Calculated properties

## HfO2 on InGa3Zn2O8 (both amorphous), Ga atom (bonded to 3 O at 1.82 to 1.86 Å and 1 N at 1.91 Å; bonded to the added N; 6.6 Å into the amorphous InGa3Zn2O8 from the interface) at an O vacancy with added N (charge 0; spin moment 1 μB; 6.4 Å into the amorphous InGa3Zn2O8 from the interface) in a stack
HSE06 results
remark: one small model of the interface
Ga IAO charge (ground state): 1.02 e